Calculated properties

When ordered Si1.5Ge0.5C (C2221, no. 20) is calculated with PET-OMat-S (machine-learned potential), the Debye temperature Θ_D from the average sound velocity is 749.8 K.
When the (110) surface of B2 PtAl (Pm-3m, no. 221) (15.3 Å film) is calculated with WC (remark: doubtful: it includes the strain energy of another functional's geometry), the surface energy is 1.23 J m-2.
We ran PBE+D3(BJ) on WSeS (P-3m1, no. 164) and found that its a is 3.215 Å, its lattice parameter c is 12.47 Å, its mass per unit volume is 8.769 g/cc, its average nearest-neighbor distance is 2.452 Å and its average spacing between adjacent layers is 6.237 Å.
When a neutral B interstitial in gray As (32-atom cell, from the pure elements) is calculated with MACE-MPA-0+D3(BJ) (machine-learned potential) (remark: doubtful: it relaxed to a cell whose proportions differ from the given one's by over 8%), the ΔE_f is 2.13 eV.
When ZnSiPAs (Cc, no. 9) is calculated with PET-OMat-S (machine-learned potential), the ΔH_f is -0.26 eV atom⁻¹.
We ran PET-MAD-S 1.6 (machine-learned potential) on Y3Ga2InN6 (Cm, no. 8) and found that its ΔH_f is -1.01 eV atom⁻¹.
When ordered Sc0.5Al0.5N (R-3m, no. 166) (under +2% of biaxial strain in the (0001) plane ({111} on the underlying cubic axes)) is calculated with LDA, the a is 3.062 Å and the lattice parameter c is 29.09 Å.
When a two-dimensional structure of GeCrTe3 (R-3, no. 148) (2 layers) is calculated with HSE06, the valence band maximum below the vacuum level is 5.31 eV.